First-principles data

InMg7 (space group C2/m, No. 12), neutral In monovacancy, 32-atom simulation cell, In-rich chemical potentials
functional: mBEEF
remark: doubtful: it includes the strain energy of another functional's geometry
defect formation energy: 1.56 eV

double perovskite MgBa2TeO6, vanadium incorporated on the Te sublattice, 1/4 substitution
functional: r2SCAN meta-GGA
lattice parameter a: 8.110 angstrom
average of the 6 shortest interatomic distances from the doping site: 1.899 angstrom
change in average atomic volume: -1.024 %

BiTi2 (space group I4/mmm, No. 139)
functional: r2SCAN meta-GGA
lattice parameter a: 4.147 angstrom
unit-cell parameter c: 14.27 angstrom
density ρ: 8.248 g/cm³
mean nearest-neighbor separation: 2.923 angstrom
minimum interatomic distance: 2.919 angstrom

MgW2O6 (space group Pmn21), Sr substituting for Mg, 1 in 4
functional: OFR2
DOS within ~0.4 eV of EF: 0.281 states/eV per atom

Zn4Y3Mg (space group R-3m, No. 166), neutral Y-on-Mg antisite defect, 32 atoms per supercell
functional: DFT (PBEsol)
DOS within ~0.4 eV of EF: 0.706 states/eV per atom

lead hafnate (space group Ima2, No. 46), neutral Pb monovacancy, 30 atoms per supercell
functional: HSE06 hybrid DFT
calculated HOMO-LUMO gap: 2.065 eV

Zr3HfMg2N6 (010) (space group C2/m, No. 12), film thickness 14.3 Å
functional: vdW-DF3-opt2
DOS within ~0.2 eV of EF: 0.332 states/eV per atom

uranyl metaborate (space group C2/c, No. 15), nanosheet, layer number N = 1
functional: HSE12s
calculated lowest direct band-gap energy E_dir: 5.628 eV
hole effective mass (harmonic mean over directions): 4.335 m0

ZnAg2La3 (110) (space group P4/mmm, No. 123), film thickness 10.6 Å
functional: vdW-DF2
DOS within ~0.2 eV of EF: 1.198 states/eV per atom

hafnium digermanide (110) (space group Cmcm, No. 63), film thickness 11.0 Å
functional: DFT (PBEsol)
remark: doubtful
DOS within ~0.2 eV of EF: 0.424 states/eV per atom

ZnCdSSe (110) (space group Pmn21, No. 31), film thickness 14.0 Å
functional: HSE06 hybrid DFT
electron affinity: 3.95 eV

Sn4IrPt3La2 (space group C222, No. 21)
functional: MGGAC
DOS within ~0.4 eV of EF: 0.552 states/eV per atom

ε-nickel nitride, Pt incorporated on the Ni sublattice, 1/18 substitution
functional: HSE06 hybrid DFT
remark: doubtful: it includes the strain energy of another functional's geometry
substitution energy: 0.77 eV

AuPd2Si4 (space group R-3m, No. 166), neutral Pd monovacancy, 28-atom supercell, referenced to the pure elements
functional: AM05
remark: doubtful: it includes the strain energy of another functional's geometry
defect formation energy: 2.06 eV

Ga3ZnY4 (space group Pmm2, No. 25), Sn incorporated on the Ga sublattice (site 3 of 3), 1/12 substitution
functional: BEEF-vdW
DOS within ~0.4 eV of EF: 0.971 states/eV per atom

RbGeVCl6 (space group P312, No. 149)
functional: HSEsol
calculated HOMO-LUMO gap: 1.553 eV
largest atomic spin magnetic moment: 1.865 μB